{"formula": "dissociation of adsorbed CH3CH2I into C2H5* and I* on Ru(0001) bearing 1.3 hexafluoroacetylacetonate per nm²", "case": "1.59 nm² cell, hfac: hexafluoroacetylacetonate", "xc": "RPBE//rev-vdW-DF2", "remark": "any barrier to entering the layer is left out; further bonds break past the saddle", "Ea,app (from the gas-phase reactant) [eV]": -0.33}
{"formula": "reaction Rh(C2H4)2(Cp)* → Rh(C2H4)(Cp)* + C2H4* on Rh(100)", "xc": "optB88-vdW//rev-vdW-DF2", "remark": "the same calculation in rev-vdW-DF2 missed its lab check; an earlier saddle may be higher", "Ea,app (from the gas-phase reactant) [eV]": -3.22}